Simulation summary

1. YPd5Si (space group P4/mmm): r2SCAN meta-GGA average volume per atom 16.3 Å³/atom
2. Ti2TaW2C5 (space group R-3m): r2SCAN meta-GGA average volume per atom 10.3 Å³/atom
3. HfZrN2 (space group R-3m): r2SCAN meta-GGA average volume per atom 11.8 Å³/atom
4. Cr2ZrC6Te4 (space group P-3m1): r2SCAN meta-GGA average volume per atom 20.1 Å³/atom